Relaxed structures from a DFT study of the recoil ejection of HfCl from the surface of hydroxylated monoclinic HfO2(001), with 7.6 bridging OH per nm², then modified (OH replaced by Cl: 5.7 per nm²); 1 Hf-Cl and 1 Cl-Hf bonds to the surface and whose Hf lies 2.52 Å below the highest atom

They can include metastable forms, forms that only their symmetry keeps from distorting, and reference structures, such as a clean host or a free molecule. Many lattices were held, and may come from another functional. Learned potentials proposed many of the starting structures, and made any amorphous part.

A slab (6 Cl, 10 H, 32 Hf and 66 O atoms), relaxed in r2SCAN with the first 36 atoms held:
114
Lattice="10.179 0 0 0 10.3684 0 0 0 26.3" pbc="T T F"
H 3.292 1.962 2
H 8.381 1.962 2.001
H 3.289 7.146 2
H 8.379 7.145 2
O 3.831 1.323 2.473
O 8.92 1.323 2.473
O 3.829 6.508 2.472
O 8.919 6.507 2.472
H 0.565 0.193 2.641
H 5.654 0.192 2.641
H 0.564 5.377 2.64
H 5.653 5.374 2.643
O 4.339 3.886 2.775
O 9.429 3.885 2.775
O 4.34 9.069 2.774
O 9.429 9.069 2.774
O 1.188 0.791 3.1
O 6.277 0.791 3.099
O 1.187 5.975 3.099
O 6.276 5.973 3.1
Hf 2.993 4.966 3.691
Hf 8.083 4.966 3.691
Hf 2.994 10.15 3.691
Hf 8.083 10.15 3.691
Hf 5.069 2.405 3.925
Hf 10.159 2.406 3.925
Hf 5.069 7.59 3.924
Hf 10.158 7.59 3.924
O 1.733 3.438 4.218
O 6.823 3.437 4.218
O 1.733 8.621 4.218
O 6.823 8.621 4.218
O 3.591 1.225 5.029
O 8.681 1.225 5.029
O 3.591 6.409 5.028
O 8.681 6.409 5.028
O 4.035 3.886 5.309
O 9.125 3.886 5.308
O 4.032 9.072 5.306
O 9.121 9.072 5.306
O 0.802 1.673 5.848
O 5.89 1.674 5.85
O 0.799 6.863 5.844
O 5.888 6.864 5.846
Hf 2.454 2.789 6.192
Hf 7.543 2.79 6.192
Hf 2.461 7.964 6.187
Hf 7.55 7.964 6.188
Hf 4.711 0.209 6.641
Hf 9.8 0.21 6.641
Hf 4.722 5.392 6.639
Hf 9.811 5.392 6.638
O 1.355 4.332 6.874
O 6.445 4.333 6.874
O 1.331 9.485 6.895
O 6.421 9.486 6.896
O 3.131 1.34 7.605
O 8.22 1.34 7.606
O 3.146 6.518 7.588
O 8.235 6.518 7.59
O 3.631 3.852 7.883
O 8.721 3.852 7.881
O 3.624 9.028 7.874
O 8.713 9.029 7.876
O 0.344 0.839 8.514
O 5.431 0.834 8.519
O 0.36 6.031 8.526
O 5.448 6.027 8.531
Hf 2.094 4.987 8.814
Hf 7.185 4.986 8.816
Hf 2.06 10.125 8.811
Hf 7.15 10.125 8.813
Hf 4.252 2.355 9.216
Hf 9.341 2.356 9.215
Hf 4.277 7.545 9.225
Hf 9.365 7.545 9.226
O 0.951 3.383 9.379
O 6.044 3.376 9.373
O 0.951 8.579 9.479
O 6.043 8.575 9.477
O 2.74 1.2 10.215
O 7.829 1.201 10.218
O 2.758 6.439 10.163
O 7.845 6.44 10.168
O 3.229 3.922 10.533
O 8.321 3.924 10.527
O 3.239 9.088 10.48
O 8.33 9.087 10.485
O 5.048 1.696 11.086
O 10.143 1.685 11.077
O 10.112 6.947 11.164
O 5.016 6.956 11.173
Hf 1.565 2.834 11.28
Hf 6.658 2.837 11.276
Hf 1.637 8.008 11.433
Hf 6.722 8.01 11.434
Hf 3.991 0.121 11.761
Hf 9.082 0.12 11.764
O 0.588 4.318 11.939
O 5.697 4.339 11.918
Hf 4.02 5.394 11.861
Hf 9.11 5.402 11.866
O 0.585 9.587 11.975
O 5.679 9.598 11.966
O 2.306 6.453 12.623
O 7.404 6.469 12.637
Cl 2.834 1.979 13.258
Cl 7.955 2.019 13.254
H 2.244 6.399 13.588
H 7.399 6.459 13.607
Cl 3.056 9.112 13.573
Cl 8.128 9.142 13.585
Cl 4.24 5.232 14.271
Cl 9.403 5.356 14.28
